{"compound": "methylated amorphous SiO2 (a model of SiOCH), with 2.8 Si-CH3 and 1.4 OH per nm²", "system": "reaction Mo(C6H6)2 → Mo(C6H6)* + C6H6, 1.45 nm² cell, gas at 10 Pa", "method": "transition-state theory on rev-vdW-DF2//r2SCAN+rVV10", "remark": "this method missed its lab check on sticking probabilities; a lower path may exist; an upper limit; from a constrained structure, not a true saddle; one patch of a glass that a learned potential made; the slab may have a lower form; with estimated vibrations", "log10 k_fwd (k_fwd in s⁻¹, adsorbed reactant) at 250 °C": -1.2}
{"compound": "bare Ru(0001)", "system": "reaction Ru(EtCp)2 → Ru(EtCp)* + EtCp* (Ru(EtCp)2 = bis(ethylcyclopentadienyl)ruthenium), 1.01 nm² cell, gas at 10 Pa", "method": "transition-state theory on optB88-vdW//r2SCAN+rVV10", "remark": "r2SCAN+rVV10 missed its lab check on sticking probabilities; a higher saddle may lie on the way; a structure isn't fully relaxed; crowded by its periodic images; the adsorbed molecule has a nearly broken bond; with estimated vibrations", "log10 k_fwd (k_fwd in s⁻¹, adsorbed reactant) at 250 °C": 0.4}
{"compound": "bare (100) face of TiN", "system": "reaction [C2H5O]* + Ru(EtCp)(dmpd) → dmpd* + [C2H5O]Ru(EtCp) (Ru(EtCp)(dmpd) = (2,4-dimethylpentadienyl)(ethylcyclopentadienyl)ruthenium) at a full inhibitor layer of ethanol (bound by EtOH → C2H5O* + ½ H2; 6.7 per nm²), 1.78 nm² cell, gas at 10 Pa", "method": "transition-state theory on rev-vdW-DF2//r2SCAN+rVV10", "remark": "not checked against measurements; from a constrained structure, not a true saddle; its electronic state is in doubt; with estimated vibrations", "log10 k_fwd (k_fwd in s⁻¹, adsorbed reactant) at 250 °C": -50.4}
{"compound": "clean (110) facet of Mo", "system": "reaction [C4H9O3P]H* + Ru(EtCp)2 → [C4H9O3P]Ru(EtCp)* + EtCpH (Ru(EtCp)2 = bis(ethylcyclopentadienyl)ruthenium) at a full inhibitor layer of butylphosphonic acid (bound by BuPO3H2 → PC4H10O3* + ½ H2; 5.9 per nm²), less one molecule per cell,, 1.54 nm² cell, gas at 10 Pa", "method": "transition-state theory on optB88-vdW//r2SCAN+rVV10", "remark": "not checked against measurements; from a constrained structure, not a true saddle; the reference layer relaxed to a lower form; with estimated vibrations", "log10 k_fwd (k_fwd in s⁻¹, adsorbed reactant) at 250 °C": -49.9}
{"compound": "non-crystalline TiO2 with 4.1 surface OH groups per square nanometer", "system": "reaction Ti(NMe2)4 → Ti(NMe2)3* + NMe2* (Ti(NMe2)4 = tetrakis(dimethylamido)titanium), 1.46 nm² cell, gas at 10 Pa", "method": "transition-state theory on optB88-vdW//r2SCAN+rVV10", "remark": "r2SCAN+rVV10 missed its lab check on sticking probabilities; a higher saddle may lie on the way; one patch of a glass that a learned potential made; with estimated vibrations", "log10 k_fwd (k_fwd in s⁻¹, adsorbed reactant) at 250 °C": 11.9}
{"compound": "clean (110) facet of W", "system": "reaction [C3H7O]* + Mo(CO)6 → [C3H7O]Mo(CO)5* + CO at a full inhibitor layer of isopropanol (bound by iPrOH → C3H7O* + ½ H2; 4.0 per nm²), 1.48 nm² cell, gas at 10 Pa", "method": "transition-state theory on optB88-vdW//r2SCAN+rVV10", "remark": "not checked against measurements; from a constrained structure, not a true saddle; the top may be a constrained point on the way into the layer; with estimated vibrations", "log10 k_fwd (k_fwd in s⁻¹, adsorbed reactant) at 250 °C": -9.4}
{"compound": "bare Pt(111)", "system": "reaction Hf(MeCp)2Me2 → C14H19Hf* + H* (by C-H scission; Hf(MeCp)2Me2 = dimethylbis(methylcyclopentadienyl)hafnium), 1.07 nm² cell, gas at 10 Pa", "method": "transition-state theory on optB88-vdW//r2SCAN+rVV10", "remark": "r2SCAN+rVV10 missed its lab check on sticking probabilities; a lower path may exist; a lower, reacted state exists; its electronic state is in doubt; with estimated vibrations", "log10 k_fwd (k_fwd in s⁻¹, adsorbed reactant) at 250 °C": 8.7}
{"compound": "amorphous HfO2 with 6.7 OH per nm²", "system": "reaction Ru(tmm)(CO)3 → Ru(tmm)(CO)2* + CO (Ru(tmm)(CO)3 = tricarbonyl(trimethylenemethane)ruthenium) at a full inhibitor layer of acetic acid (bound by AcOH + OH* → C2H3O2* + H2O; 6.7 per nm²), less one molecule per cell,, 1.19 nm² cell, gas at 10 Pa", "method": "transition-state theory on ωB97M-V//r2SCAN+rVV10", "remark": "not checked against measurements; a surface atom is drawn up, over an unknown barrier; from a constrained structure, not a true saddle; one patch of a glass that a learned potential made; with estimated vibrations", "log10 k_fwd (k_fwd in s⁻¹, adsorbed reactant) at 250 °C": -34.8}
{"compound": "non-crystalline Al2O3 with 7.2 surface OH groups per square nanometer", "system": "reaction C3H9Si* + H2 → C3H10Si + H* at a full inhibitor layer of (diethylamino)trimethylsilane (bound by SiMe3(NEt2) + H* → SiC3H9* + C4H11N; 2.7 per nm²), 1.11 nm² cell, gas at 10 Pa", "method": "transition-state theory on ωB97M-V//r2SCAN+rVV10", "remark": "r2SCAN+rVV10 missed its lab check on layers' densities and losses; one patch of a glass that a learned potential made; the slab has a lower form; with estimated vibrations", "log10 k_fwd (k_fwd in s⁻¹, adsorbed reactant) at 250 °C": -12.3}
{"compound": "Si(100) (2×1) reconstructed surface with every dimer atom capped by one H", "system": "reaction Si-H* + SiH3Cl → Si-SiH3* + HCl, 1.18 nm² cell, gas at 10 Pa", "method": "transition-state theory on HSE06-D3(BJ)//r2SCAN+rVV10", "remark": "r2SCAN+rVV10 missed its lab check on sticking probabilities; with estimated vibrations", "log10 k_fwd (k_fwd in s⁻¹, adsorbed reactant) at 250 °C": -4.4}
{"compound": "amorphous Si3N4 at coverages of 4.3 NH2/nm² and 4.3 NH/nm² after conversion of one N-H* site to N-MoO2Br* by MoO2Br2 with release of HBr", "system": "reaction MoO2Br* + H2 → MoHOBr(OH)*, 1.16 nm² cell, gas at 10 Pa", "method": "transition-state theory on ωB97M-V//r2SCAN+rVV10", "remark": "not checked against measurements; a lower path may exist; its edge-sharing tetrahedra may be unusually reactive; one patch of a glass that a learned potential made; the precursor's own reaction is doubtful; the slab has a lower form; with estimated vibrations", "log10 k_fwd (k_fwd in s⁻¹, adsorbed reactant) at 250 °C": -10.7}
{"compound": "clean (111) facet of Cu", "system": "reaction SiMe2(nBu)(NMe2) → SiMe2(nBu)* + NMe2* (SiMe2(nBu)(NMe2) = butyl(dimethylamino)dimethylsilane), 1.48 nm² cell, gas at 10 Pa", "method": "transition-state theory on optB88-vdW//r2SCAN+rVV10", "remark": "r2SCAN+rVV10 missed its lab check on sticking probabilities; with estimated vibrations", "log10 k_fwd (k_fwd in s⁻¹, adsorbed reactant) at 250 °C": -5.7}
{"compound": "amorphous WO3 with an OH density of 4.1 nm⁻², as a model of native W oxide", "system": "reaction [C2H5O]* + MoO2Cl2 → Cl* + [C2H5O]MoO2Cl at a full inhibitor layer of ethanol (bound by EtOH + OH* → C2H5O* + H2O; 3.4 per nm²), 1.46 nm² cell, gas at 10 Pa", "method": "transition-state theory on optB88-vdW//r2SCAN+rVV10", "remark": "not checked against measurements; from a constrained structure, not a true saddle; one patch of a glass that a learned potential made; the products lie above the transition state; with estimated vibrations", "log10 k_fwd (k_fwd in s⁻¹, adsorbed reactant) at 400 °C": -1.5}
{"compound": "Si0.5Ge0.5(100)-2×1 surface with one hydrogen atom bonded to each end of every dimer", "system": "reaction AsH3 → AsH2* + H* (opening one of the surface's Si-Ge bonds), 1.22 nm² cell, gas at 10 Pa", "method": "transition-state theory on HSE06-D3(BJ)//r2SCAN+rVV10", "remark": "r2SCAN+rVV10 missed its lab check on sticking probabilities; one random arrangement of the alloy", "log10 k_fwd (k_fwd in s⁻¹, adsorbed reactant) at 250 °C": -5.4}
{"compound": "wurtzite CoO(0001) with 5.7 bridging OH per nm² (a model of native cobalt oxide)", "system": "reaction [C2H3O2]* + MoO2Cl2 → Cl* + [C2H3O2]MoO2Cl* at a full inhibitor layer of acetic acid (bound by AcOH + OH* → C2H3O2* + H2O; 5.7 per nm²), less one molecule per cell,, 1.40 nm² cell, gas at 10 Pa", "method": "transition-state theory on rev-vdW-DF2//r2SCAN+rVV10", "remark": "not checked against measurements; from a constrained structure, not a true saddle; this method nearly closes the oxide's gap; with estimated vibrations", "log10 k_fwd (k_fwd in s⁻¹, adsorbed reactant) at 400 °C": 1.6}